Computed values

At the PBEsol level, KHS (Cmcm) shows a theoretical direct band gap of 3.059 eV.

At the PBEsol0 level, Mg2ZnO3 (I4/mmm) shows an atomic volume of 9.2 Å3/atom.

At the PBEsol level, FrNaSe (P4/nmm) shows a maximum zone-centre phonon frequency ω$_{max}$ of the modelled cell of 197.0 cm⁻¹.

At the r2SCAN+D3(BJ) level, Hf$_{2}$PtS$_{6}$ (P$\bar{3}$m1, no. 164) (-2% axial strain in the [11$\bar{2}$0] direction) (remark: without LO-TO splitting) shows a maximum zone-center phonon frequency (no LO-TO splitting) of 346 cm⁻¹.

At the DD-r2SCANH level, Sb2OSSe (C2/m, No. 12) shows a theoretical energy band gap of 1.72 eV.

According to r2SCAN, Hf$_{6}$PtAl$_{2}$ (P$\bar{6}$2m, no. 189) (-2% isotropic strain within the (11$\bar{2}$0) plane) has a theoretical energy band gap of 0.00 eV.

At the HISS level, Ir$_{5}$Al$_{4}$Ge (P4/mmm, no. 123) (uniaxial [110] strain of +2%, laterally clamped) shows a theoretical energy band gap of 0.00 eV.

According to PBEsol, CaAu$_{4}$Ag$_{2}$ (I4/mmm, no. 139) has a softest optical mode frequency at q = 0 (negative if unstable) of 46.74 cm⁻¹, a basal-plane resistivity due to electron-phonon scattering at 300 K of 8.028 micro-ohm cm, a phonon-limited electrical resistivity ρ$_{c}$ at 300 K of 11.63 micro-ohm cm, a total EPC strength λ of 0.273 and a conduction-electron mean free path at 300 K of 15.10 nm.